Simulation summary

PdNiIn3 (P-3m1) by DFT-LDA => calculated band gap 0.00 eV
Ba2MgAl3Ge4 (P-4m2) by HSE => density of states within about 0.4 eV of the Fermi level 0.230 states/eV per atom
ZrCu4Al (F-43m) by HSE => density of states within about 0.4 eV of the Fermi level 0.467 states/eV per atom
Sc4PtCu2Ga (10-10) surface (R-3m), 5.3 Å slab by GGA-PBEsol => surface energy 1.60 J/m2
Sc2PdAu (P4/mmm) by HSE => calculated band gap 0.00 eV
NaBC (11-20) surface (P6_3/mmc), 4.2 Å slab by r²SCAN => surface energy 1.78 J/m2
Nb5VMo6Si4 (C2) by GGA-PBEsol => energy of formation -0.47 eV/atom
YPd4P2 (P4_2/mnm) by MS0 => density of states within about 0.4 eV of the Fermi level 0.560 states/eV per atom
strontium arsenide (Sr3As2) (P-3m1) by r²SCAN (remark: doubtful: it relaxed to a cell whose proportions differ from the given one's by over 8%) => volume 33.4 Å³/atom
Ga5AlNP5 (Pm) by r²SCAN => calculated widest gap near the Fermi level 0.604 eV, calculated gap between filled and empty levels 0.604 eV
Ca4Au2Ge (R-3m), (10-11) surface, 4.3 Å film by GGA-PBEsol => density of states within about 0.2 eV of the Fermi level 1.044 states/eV per atom
Si (P21/m), (010) surface, 11.5 Å film, hydrogen-capped by HSE => calculated band gap 2.05 eV; vs lab value: bulk Si (cubic, Fd-3m): band gap 1.12 eV (298 K)
Ir2CoZn, (110) thin film, thickness t ≈ 8 Å by HSE => density of states within about 0.2 eV of the Fermi level 0.471 states/eV per atom, spin polarisation near the Fermi level 2.11 %, largest spin moment on one atom 2.104 μB
ScHfP2 (110) surface (I4_1/amd), 7.4 Å slab by HISS => work function 3.90 eV
K2Cu2GeS4 (P2/c), cesium incorporated on the potassium sublattice (Cs_K) (site 2 of 2), 1 out of 8 by r²SCAN => substitution energy 0.15 eV
TaMo3S7Se (P3m1) by v2-sregTM => density of states within about 0.4 eV of the Fermi level 0.193 states/eV per atom
AgCrTe2 (11-20) surface (R-3m), 7.9 Å slab by MGGAC => ionization energy 5.46 eV
Li2ThTl2S4 (C2/m), neutral vacant thallium site (Va_Tl), supercell size: 36 atoms, reference: pure elements by HSE (remark: doubtful: it includes the strain energy of another functional's geometry) => defect formation energy 2.07 eV
V3GaN (Cmcm), neutral vacant nitrogen site (Va_N), 30-atom simulation cell by HISS => density of states within about 0.4 eV of the Fermi level 0.410 states/eV per atom
Ba3CaAg4Se2Te2F4 (I4mm) by HSE12 (remark: doubtful: it includes the strain energy of another functional's geometry) => energy of mixing from Ba2Ag2SeTeF2 and Ca2Ag2SeTeF2 in the P4mm structure 13.28 meV/atom
SbTeSe (P-1) by r²SCAN (remark: doubtful) => shear modulus (Hill average) 10.57 GPa, Young's modulus (Hill average) 26.80 GPa, Poisson's ratio (Hill average) 0.267, longitudinal speed of sound in a polycrystal 2.415 km/s, transverse speed of sound in a polycrystal 1.361 km/s, elastic Debye temperature 142.2 K
scandium monotelluride (ScTe) (P4/nmm), (110) slab, 8.4 Å slab by GGA-PBEsol => density of states within about 0.2 eV of the Fermi level 0.625 states/eV per atom
Nb4VN5 (P-6m2) by r2SCAN-L => density of states within about 0.4 eV of the Fermi level 0.166 states/eV per atom
HfPt9Zn2 (P4/mmm) by GGA-PBEsol => density of states within about 0.4 eV of the Fermi level 0.669 states/eV per atom
WV3Se8, neutral Se vacancy (site 3 of 4) in a sheet, 36-atom cell, from the pure elements by r²SCAN (remark: doubtful: it includes the strain energy of another functional's geometry) => defect formation energy 2.19 eV
TaCrAlC (10-10) surface (P6_3mc), 7.7 Å slab by GGA-PBEsol => surface energy 3.12 J/m2
yttrium orthoaluminate (YAlO3) (Pmc2_1), (010) slab, 11.3 Å slab by r²SCAN => electron affinity 2.05 eV
Fe6PtPdNi2 (110) surface (P4mm), 5.6 Å slab by HSEsol => net moment 2.15 μB/atom
SrRh2As2 (I4/mmm), (100) surface, 6.0 Å film by GGA-PBEsol => density of states within about 0.2 eV of the Fermi level 0.691 states/eV per atom
Sn2WMoS8 (P3m1), neutral vacant tin site (Va_Sn) (site 1 of 2), supercell size: 36 atoms, reference: pure elements by rVV10 => defect formation energy 2.94 eV
Y5TiN6 (C2/m), (010) surface, 10.1 Å film by DFT-LDA => density of states within about 0.2 eV of the Fermi level 0.282 states/eV per atom
Ca2Pd3Sb2 (C2/m), neutral antimony-on-calcium antisite (Sb_Ca), 28-atom simulation cell by HSE => density of states within about 0.4 eV of the Fermi level 0.281 states/eV per atom